DFT results

elementary step H₂O* + I* → HI* + OH* on W(110)
functional: optB88-vdW//rev-vdW-DF2
remark: not checked against measurements
reaction energy relative to isolated adsorbed species, without coadsorbate interactions: 1.07 eV

a-InGaZnO₄ at a low density of 5.24 g/cm³, Zn atom (bonded to 4 O at 1.88 to 2.17 Å), melt-quench model no. 7, without defects
functional: r²SCAN with semicore states
remark: such values missed their lab check; a learned potential made the glass
⁶⁷Zn NQCC (C_Q): -24.5 MHz

a Si vacancy near the interface of Si3N4 on Si(001), 3.8 Å into the Si from interface 2, at a site bonded to 4 Si
functional: HSE06
remark: one site in one model; one charge is only metastable; includes a wider rearrangement of the stack; this method missed its lab check
-1/-2 CTL with respect to the VBM of Si: 1.27 eV
depth of the (-1/-2) transition level below the Si conduction band edge: -0.14 eV
(-1/-2) charge transition level above the a-Si₃N₄ VBM: 2.67 eV
energy from the -1/-2 transition level up to the amorphous Si₃N₄ CBM: 1.77 eV

N vacancy close to the GaN(0001)/Al₂O₃ interface, in GaN, 1.5 Å from interface 1 (GaN (0001), Ga face, against Al₂O₃), 4 Ga neighbours
functional: HISS
remark: one site in one model; the defect moves or rebonds away from this site; includes a wider rearrangement of the stack; the same calculation in HSE06 missed its lab check
effective Hubbard correlation energy U of the defect at charge +1: 3.32 eV
effective Hubbard correlation energy U of the defect at charge 0: -1.32 eV

CNH₂(ads) → CNH(ads) + H(ads) on NiSi(111) with mixed Ni/Si termination
functional: RPBE//rev-vdW-DF2
activation energy from the adsorbed reactant: 0.84 eV

an adlayer of AlCl on Al/Ir-terminated IrAl(110), 1.02 nm² cell
functional: RPBE//rev-vdW-DF2
remark: not checked against measurements; the surface itself rearranges
adsorption energy per adsorbate averaged over the adlayer, 9.8 per square nanometre, negative if bound: -2.06 eV

SiIN(C(CH₃)(NCH₃))(CH₃) on a δ-Ni₂Si(100) surface with an outermost Ni layer (Miller indices for b < a < c)
functional: rev-vdW-DF2
remark: an adsorbate has partly split
r(N–Si) within the adsorbate: 1.79 Å
r(Si–I) within the adsorbate: 3.04 Å

a free-standing (100) film of 6 cation layers cut from polar orthorhombic (Pca21) HfO2, polar axis c, 1×2 cell, bare, doped with 2 La for Hf and 1 O vacancy per 51 Å² cell, dopants in the outermost cation layer
functional: one-shot HSE06 on r²SCAN+rVV10 orbitals and geometries
remark: the same calculation in r2SCAN+rVV10 missed its lab check; the doped film is only metastable; the doped film is only metastable with the dopants in the middle
ΔE_seg referenced to the film's central layers (negative if exothermic): -1.381 eV per La

rutile SnO₂, F_O–v_Sn pair, charge -3, atom: O with 2 Sn at 1.92 to 1.95 Å, 2.2 Å from the defect
functional: PBEsol ΔSCF on r²SCAN geometries
remark: such values missed their lab check
O 1s core-electron binding energy shift (ΔCEBE) relative to the pristine lattice: -2.48 eV

amorphous In-Ga-Zn oxide (In:Ga:Zn = 2:2:1), O atom (bonded to 2 In and 1 Ga; 2.71 Å from the defect) at interstitial H (charge -1; as H on metal; nearest metals In at 1.8 Å, In at 2.1 Å, Ga at 3.3 Å, Zn at 3.4 Å and In at 3.6 Å)
functional: LAK on r²SCAN geometries
remark: such values missed their lab check; a learned potential made the glass; usually not the lowest form at this charge
¹⁷O quadrupole coupling constant (C_Q): 4.84 MHz

Sc-doped polar orthorhombic Hf₀.₅Zr₀.₅O₂ (Pca2₁) with Sc on 6.25% of cation sites and charge-compensating vacancies on 1.56% of O sites, Hf₁₅Zr₁₅Sc₂O₆₃ SQS (one configuration), (001) film, in-plane strain -2% biaxial, single domain, long axis labelled 1, polarization axis labelled 3 with its sense taken from the fluorite parent
functional: r²SCAN+rVV10
elastic stiffness coefficient C33, clamped-ion contribution: 454 GPa

gas-phase reaction TaCl(OH)4 → TaCl(OH)3 + OH
functional: ωB97M(2)//PBE0-D3(BJ)
remark: not checked against measurements
bond strength as the dissociation enthalpy at T = 298 K: 472.1 kJ/mol

zinc-blende SiC, Be_C, charge q = 0, 2S = 2, n_def = 1×10²⁰ cm⁻³
functional: HSE06 (partly with r²SCAN force constants) + T-matrix and Boltzmann transport
remark: the same calculation in r2SCAN missed its lab check; leaves out scattering by the defect's spin or reorientation; from a small supercell, whose images affect the defect strongly
mode-averaged phonon scattering rate at 2 THz due solely to defect-induced mass disorder: 0.00073 ns⁻¹
mode-averaged phonon scattering rate at 3 THz due solely to defect-induced mass disorder: 0.0038 ns⁻¹
mode-averaged phonon scattering rate at 4 THz due solely to defect-induced mass disorder: 0.012 ns⁻¹
mode-averaged phonon scattering rate at 6 THz due solely to defect-induced mass disorder: 0.069 ns⁻¹
mode-averaged phonon scattering rate at 8 THz due solely to defect-induced mass disorder: 0.30 ns⁻¹
mode-averaged phonon scattering rate at 12 THz due solely to defect-induced mass disorder: 0.51 ns⁻¹

wet-etch step in which HF in water breaks the Ga-As bond of the GaAs cluster model GaCl₂(H₂O)-AsH₂, 1 M etchant, 3 more waters treated explicitly, bond from the metal to the incoming group forms first
functional: ωB97M-V/SMD//B3LYP-D4
remark: this method missed its lab check; includes the metal's uptake of water; the metal may hold too few waters
electronic energy of the post-reactive complex measured from the reactants at infinite separation: -49.7 kJ/mol

pristine p(2×2)-reconstructed Si(100) with buckled dimers, Ti atom (in Br3Ti; bonded to 3 Br, and to 4 Si of the surface) of reacted TiBr4 (split into Br3Ti (on Si) and Br (on Si)), θ = 0.85 nm⁻²
functional: r²SCAN ΔSCF on r²SCAN+rVV10 geometries
remark: its lab check passed, but had no case like this; its calibration, in a metal, may not carry over; other products may be lower; less sure, as electrons probably drifted into a level that the hole pulls down; less sure for a transition metal in a compound
Ti 2p3/2 BE (vs. E_vac of the adsorbate-free surface, one-point calibration to experiment): 460.70 eV

amorphous oxide with a metal composition of In:Ga:Zn = 1:2:1, H atom (neighbours In at 2.03 Å (which has 5 O); nearest O at 2.65 and 2.72 Å; H at 0.930 Å) at an O vacancy holding two H (charge +1; as H2; the missing O was bonded to 2 In, 1 Ga and 1 Zn; nearest metals Zn at 2.3 Å, In at 2.3 Å, In at 2.5 Å, Ga at 2.5 Å and In at 3.3 Å)
functional: LAK on r²SCAN geometries
remark: not checked against measurements; a learned potential made the glass; this form is never the stable one in HSE06
¹H isotropic hyperfine coupling constant: 238 MHz
smallest-magnitude principal value of the ¹H hyperfine tensor: 224 MHz
principal ¹H hyperfine coupling constant of intermediate magnitude: 228 MHz
¹H hyperfine coupling tensor principal component (largest in magnitude): 262 MHz

gaseous RuMeF2⁻, triplet, anion of: difluoro(methyl)ruthenium
functional: ωB97X-D3(BJ)
ZPE: 1.042 eV
lowest harmonic frequency: 142 1/cm
maximum harmonic vibrational wavenumber: 3099 1/cm

O₂_Se substitutional complex in monolayer 1T-SnSe₂ without substrate
functional: r²SCAN+rVV10 + spin-orbit coupling
remark: one charge is never the lowest in HSE06 (negative U); such values missed their lab check
ε(+/0) − Ev: -0.16 eV
Ec − ε(+/0): 1.23 eV
position of the +1/0 defect transition level relative to E_vac: -6.45 eV

(0001)-oriented crystalline SiO₂ (α-quartz) with 9.7 geminal surface hydroxyls per nm², C atom (in C12H33N4Zr; bonded to 3 H and N; one of 4 alike) of reacted Zr(NEtMe)4 (turned into C12H33N4Zr (with H from the slab, on O)), θ = 0.70 nm⁻²
functional: r²SCAN on r²SCAN+rVV10 geometries
remark: other products may be lower
Bader effective charge of carbon in the ground state: 0.32 e
C Bader charge (core-hole state, incl. hole charge): -0.74 e
change in adsorbate Bader electron population from the ground state to the core-hole state (overestimates electron transfer): 0.08
range of initial-state C 1s core-level shifts among like atoms (max − min): 0.88 eV

triclinic HfZrO₄ [P1̄], As_O, ordered alloy, 2i site coordinated by 1 Hf, 2 Zr and 1 O, mean distance 2.20 Å
functional: r2SCAN
shortest As–Zr separation, defect charge -1: 2.44 Å
off-centre displacement of the As atom at charge -1: 0.92 Å

Ru2Al3 [I4/mmm], Al on Ru's site paired with one Ru vacancy
functional: RPBE + transition-state theory with r²SCAN vibrations
remark: the same calculation in r2SCAN missed its lab check on diffusion in compounds; uses lower magnetic states in which it wasn't relaxed
log10 of the defect diffusion coefficient along the c axis in cm²/s at 300 °C: -26.1

gas-phase dissociation HMe-amd → CH3NHC(CH3)NCH2 + H, parent molecule: N,N'-dimethylacetamidine
functional: r²SCAN-D4//ωB97X-D3(BJ)
remark: not checked against measurements
ΔE_diss(0 K): 3.41 eV

3C-SiC (F-43m) with Sb on 3.7% of the Si sites (1.8×10²¹ cm⁻³), periodic array of neutral dopants, at the undoped r2SCAN lattice, no spin-orbit coupling
functional: HSE06 on r²SCAN geometries
remark: not checked against measurements
band velocity renormalization v/v_undoped at the Fermi surface (corrected for Brillouin-zone folding): 1.02
spectral weight of the unfolded band at the Fermi surface: 99 %
relative Sb weight in the band's Fermi-surface states: 9.1 %
pre-doping band weight on the replaced atom at EF: 2.5 %

gaseous GeFCl⁻, doublet, anion of: chlorofluorogermylene
functional: ωB97X-D3(BJ)
ZPE: 0.063 eV